| Formula | Symmetry | Case | Method | Remark | Surface energy [J m-2] |
|---|---|---|---|---|---|
| Ta2WMo2 | Fmmm | (010) surface, 4.6 Å film | LDA | doubtful: it includes the strain energy of another functional's geometry | 3.2 |